{"compound": "K2NaAlP2", "space_group": "No. 72", "system": "n-type carriers", "method": "r2SCAN + SOC", "absolute Seebeck coefficient S(T = 900 K) at doping level N = 1e+18 cm⁻³ [μV K⁻¹]": -652, "absolute Seebeck coefficient S(T = 900 K) at doping level N = 1e+19 cm⁻³ [μV K⁻¹]": -454, "absolute Seebeck coefficient S(T = 900 K) at doping level N = 1e+20 cm⁻³ [μV K⁻¹]": -262, "absolute Seebeck coefficient S(T = 900 K) at doping level N = 1e+21 cm⁻³ [μV K⁻¹]": -107}
{"compound": "orthorhombic BeSiN2", "space_group": "Pna21", "method": "r2SCAN", "remark": "signs depend on the cell's orientation", "piezo coefficient d15 [pC/N]": 0.0, "piezo coefficient d24 [pC/N]": 0.0, "piezo coefficient d31 [pC/N]": -0.3, "piezo coefficient d32 [pC/N]": -0.4, "piezo coefficient d33 [pC/N]": 0.8}
{"compound": "CaMg3O4", "space_group": "No. 65", "system": "n-type carriers", "method": "HSE06 + SOC", "absolute Seebeck coefficient S(T = 300 K) at doping level N = 1e+18 cm⁻³ [μV K⁻¹]": -361, "absolute Seebeck coefficient S(T = 300 K) at doping level N = 1e+19 cm⁻³ [μV K⁻¹]": -175, "absolute Seebeck coefficient S(T = 300 K) at doping level N = 1e+20 cm⁻³ [μV K⁻¹]": -50}
{"compound": "Al2AsP", "space_group": "No. 115", "method": "r2SCAN", "longitudinal e_max [C m⁻²]": 0.04, "maximum longitudinal piezoelectric strain coefficient [pC/N]": 0.3, "largest shear component of the piezoelectric strain tensor [pC/N]": 0.6, "unsigned hydrostatic piezo coefficient d_h [pC/N]": 0.0, "maximum longitudinal piezoelectric voltage coefficient [mV m/N]": 3.6, "highest thickness coupling coefficient k_t² [%]": 0.0}
{"compound": "RbZn(HSeO3)2Cl", "space_group": "No. 13", "method": "r2SCAN", "vibrational free energy at 50 K [meV atom⁻¹]": 95, "vibrational free energy at 100 K [meV atom⁻¹]": 92, "vibrational free energy at 200 K [meV atom⁻¹]": 78, "vibrational free energy at 298 K [meV atom⁻¹]": 57, "vibrational free energy at 600 K [meV atom⁻¹]": -41, "vibrational free energy at 1000 K [meV atom⁻¹]": -222}
{"compound": "magnesite (magnesium carbonate)", "space_group": "No. 167", "system": "mobile holes (h⁺)", "method": "r2SCAN + SOC", "maximum PF/τ at 300 K [×10¹⁰ W/(m K² s)]": 45, "maximum PF/τ at 600 K [×10¹⁰ W/(m K² s)]": 63, "maximum PF/τ at 900 K [×10¹⁰ W/(m K² s)]": 67}
{"compound": "monoclinic NiP2", "space_group": "C2/c", "method": "r2SCAN", "average on-site force constant of Ni [N/m]": 210, "average on-site force constant of P [N/m]": 240}
{"compound": "Ag2CdSiSe2S2", "space_group": "Fmm2", "method": "r2SCAN", "single-axis rms displacement u_rms (Ag, 298 K) [Å]": 0.200, "single-axis rms displacement u_rms (Cd, 298 K) [Å]": 0.150, "single-axis rms displacement u_rms (Si, 298 K) [Å]": 0.106, "single-axis rms displacement u_rms (Se, 298 K) [Å]": 0.137, "single-axis rms displacement u_rms (S, 298 K) [Å]": 0.131}
{"compound": "Nd2As4O9", "space_group": "P-1", "method": "r2SCAN", "electronic dielectric constant": 3.75, "refractive index": 1.94, "birefringence magnitude": 0.070, "reflectance in the transparent region below the gap": 0.102, "electronic polarisability [Å³ per formula unit]": 27.2, "maximum polar LO phonon wavenumber [cm⁻¹]": 846}
{"compound": "Ag2Sc2SnS6", "space_group": "C2/m", "method": "r2SCAN", "remark": "without LO-TO splitting", "ω_max(Γ) [cm⁻¹]": 326}
{"compound": "Ba2TeS", "space_group": "No. 194", "system": "temperature: 600 K", "method": "r2SCAN+rVV10", "cubic-to-harmonic force ratio in percent at classical thermal displacements": 30, "percent of heat-carrying phonon scattering due to four-phonon processes": 14, "tunnelling contribution as a percentage of thermal conductivity": 9}
{"compound": "La3ZnAlS7", "space_group": "P63", "system": "at 600 K", "method": "r2SCAN", "a-axis phonon thermal conductivity κ_ph [W m⁻¹ K⁻¹]": 0.88, "κ_lat (b axis) [W m⁻¹ K⁻¹]": 0.88, "lattice thermal conductivity along [001] [W m⁻¹ K⁻¹]": 1.2}
{"compound": "CdSe", "space_group": "Fm-3m", "system": "holes", "method": "r2SCAN + SOC", "remark": "The undoped crystal's own electrons and holes change the coefficient by 10 μV/K or more up to 10²⁰ per cm³ at 300 K, up to 10²¹ at 600 K and up to 10²¹ at 900 K, and the second set's often at heavier doping and lower temperature too. Those values hang on the overlap, and on giving electrons and holes the same relaxation time. r2SCAN can close a real gap. HSE06 gives these bands a gap of 0.27 eV", "maximum PF/τ at 300 K [×10¹⁰ W/(m K² s)]": 96, "maximum PF/τ at 600 K [×10¹⁰ W/(m K² s)]": 170, "maximum PF/τ at 900 K [×10¹⁰ W/(m K² s)]": 190}
{"compound": "Ni3VO4(AsO4)", "space_group": "C2/m", "method": "r2SCAN+U", "Ni a-axis RMS displacement at 298 K [Å]": 0.070, "u_rms(Ni) along b at 298 K [Å]": 0.065, "rms thermal displacement of Ni atoms parallel to c at 298 K [Å]": 0.066, "V a-axis RMS displacement at 298 K [Å]": 0.058, "u_rms(V) along b at 298 K [Å]": 0.062, "rms thermal displacement of V atoms parallel to c at 298 K [Å]": 0.059}
{"compound": "TlSe-type thallium indium ditelluride", "system": "n-type carriers", "method": "r2SCAN + SOC", "remark": "The undoped crystal's own electrons and holes change the coefficient by 10 μV/K or more up to 10¹⁹ per cm³ at 900 K, and the second set's often at heavier doping and lower temperature too. Those values hang on the gap, and on giving electrons and holes the same relaxation time. r2SCAN usually makes a gap too narrow. HSE06 gives these bands a gap of 0.84 eV", "absolute Seebeck coefficient S(T = 600 K) at doping level N = 1e+18 cm⁻³ [μV K⁻¹]": -549, "absolute Seebeck coefficient S(T = 600 K) at doping level N = 1e+19 cm⁻³ [μV K⁻¹]": -359, "absolute Seebeck coefficient S(T = 600 K) at doping level N = 1e+20 cm⁻³ [μV K⁻¹]": -188, "absolute Seebeck coefficient S(T = 600 K) at doping level N = 1e+21 cm⁻³ [μV K⁻¹]": -69}
{"compound": "Cd2Sn2Sb3As", "space_group": "No. 5", "system": "temperature: 600 K", "method": "r2SCAN+rVV10", "a-axis phonon thermal conductivity κ_ph [W m⁻¹ K⁻¹]": 2.0, "κ_lat (b axis) [W m⁻¹ K⁻¹]": 2.0, "lattice thermal conductivity along [001] [W m⁻¹ K⁻¹]": 1.9}